DFT results

Crystal & Space group & Method & Remark & Result \\
\hline
SrCuSi & P63/mmc & LDA+SOC & doubtful: the average over energy may be far from the value at the Fermi level itself, and can even change the other way & average DOS within approximately ±0.2 eV of the Fermi level 0.693 states/eV per atom \\
orthorhombic CrMo2Pd6Zn3 & Cmmm & SevenNet-l3i5 (machine-learned potential) & not the ground state; doubtful: it relaxed to a cell whose proportions differ from the given one's by over 8% & lowest Γ-point phonon frequency excluding acoustic modes (imaginary reported as negative) 71.82 cm-1 \\